DFT results

[r²SCAN] silicon carbide in P63mc, No. 186, phosphorus on the silicon sublattice at the Si core of a vacancy-type Frank partial, 4H, 1/4[0001] Burgers vector, ⟨11-20⟩ line, (0001) fault, lowest core configuration found, one defect per 12.3 Å of dislocation line: distance from P to its nearest atom (at the core, charge +1) = 1.81 Å, Löwdin charge of P (at the core, charge +1) = 0.93 e, distance of its best site from the core's centre (charge +1) = 2.7 Å, excess Voronoi volume of its best site in the clean core (charge +1) = 15.4 %
[r²SCAN] BAs in F-43m, P on B's site at the B core of the 90° Shockley partial, Burgers vector 1/6⟨112⟩, line along ⟨110⟩, glide plane (111), core structure: glide set, with the double-period reconstruction, one defect per 13.5 Å of line: distance from P to its nearest atom (at the core, charge +2) = 1.98 Å, Löwdin charge of P (at the core, charge +2) = 0.32 e, distance of its best site from the core's centre (charge +2) = 0.7 Å, excess Voronoi volume of its best site in the clean core (charge +2) = -6.4 %